When La3Y2 (R-3m) is calculated with PBEsol, the lowest zone-centre optic mode frequency (negative when imaginary) is 31.09 1/cm.
When the neutral point defect V_C in HgC4N2H4Br2 (No. 12) (26-atom supercell, referenced to the pure elements) is calculated with HSE06+D3(BJ) (remark: doubtful: it includes the strain energy of another functional's geometry), the ΔEf is 3.06 eV.
When K2AuBi (Cmcm) is calculated with r2SCAN, the calculated largest gap near EF is 1.228 eV and the calculated E_LUMO − E_HOMO is 1.228 eV.
When Ca6SO2Cl6 (No. 162) is calculated with PBEsol+D3, the compression modulus is 37 GPa.
We ran HSE06 on Sc7BiTe2Se2 (No. 1) (two solute atoms far from each other) and found that its electronic DOS in a window of about ±0.4 eV centered on the Fermi energy is 0.611 states/eV per atom.
We ran PET-OMat-S (machine-learned potential) on a neutral Mg-on-S antisite (next to 3 Mg and 3 Pb) in MgPb3S4 (R-3m) (32-atom cell, from the pure elements) and found that its ΔEf is 2.90 eV.
When TiAgAuGa (No. 129) is calculated with r2SCAN, the formation energy per atom is -0.15 eV per atom.
We ran MACE-MPA-0 (machine-learned potential) on In2BiSb (No. 99) and found that its volume is 31.4 A^3/atom.